First-principles data

| formula | symmetry | theory | incompressibility [GPa] |
|---|---|---|---|
| CoCuFe₃ | P2/m | EAM (force field) | 132 |
| O₆PtSeSr | P312 | BEEF-vdW | 101 |
| La₂PdRu | Amm2 | GGA-PBEsol | 75 |
| V3PtN | Pm-3m | r²SCAN | 268 |
| As₂La₂O₂PdZn | P4̄m2 | HSE | 79 |
| CaLiNi₂Zn₂ | P3̄m1 | HSE03 | 58 |
| half-Heusler IrSbZr | - | HSE | 169 |
| ordered Mg₀.₅Hg₀.₅O | R3̄m | optB88-vdW | 91 |
| Cs2HgI | Cmcm | PET-OMat-S (machine-learned potential) | 5 |
| KNaRbSb | P6₃mc | BLYP | 11 |
| Cu₃Mg₂Ni | P3̄m1 | PET-OMat-S (machine-learned potential) | 86 |
| CsKLiSb | R3m | PET-OMat-S (machine-learned potential) | 6 |
| ordered SrSb₀.₅As₂.₅ | Cm | SevenNet-l3i5 (machine-learned potential) | 31 |
| HgMg₃Se₂Te₂ | Amm2 | DFT-LDA | 45 |
| Cd₃S₅SeZn₃ | P3m1 | PET-OMAD-S (machine-learned potential) | 64 |
| BeGa2SiN4 | I-42m | GGA-PBEsol | 206 |